First-principles data

interstitial O near the interface of amorphous HfO2 on amorphous SiO2 (1.0 Å into the amorphous HfO2 from interface 2, bonded to 2 Hf + 1 O at charge +2, bonded to 2 Hf + 1 Si at charge -2) was studied in HSE06 (remark: one site in one model; shallow levels aren't counted; the defect moves or rebonds away from this site), where its energetically favored charge state with the Fermi level at the top of the valence band of amorphous HfO2 equals 2 e and its stable charge state at the CBM of amorphous HfO2 equals -2 e.
H interstitial near the amorphous HfO2/amorphous Al2O3 interface (1.0 Å deep in the amorphous Al2O3 measured from interface #1, number of bonds: 1 to O for charge +1 e, 1 to Al and 1 to Hf for charge -1 e) was studied in HISS (remark: one site in one model; shallow levels aren't counted), where its energetically favored charge state with the Fermi level at the top of the valence band of amorphous HfO2 equals 1 e and its stable charge state at the CBM of amorphous HfO2 equals -1 e.